Calculated properties

When CuInZr2S6 (P-1) is calculated with r²SCANh, the calculated least direct gap is 1.54 eV, the density is 4.17 g/cm³ and the energy above competing phases is 53 meV/atom.